First-principles data

Q: What does r2SCAN with semicore states give for an O atom (bonded to 2 In and 1 Ga at 1.85 to 2.16 Å) in low-density a-InGaZnO$_{4}$ (ρ = 4.75 g/cm³) (defect-free, quenched sample 4) (remark: such values missed their lab check; a learned potential made the glass)?
A: The ¹⁷O quadrupolar coupling constant C_Q is 4.72 MHz.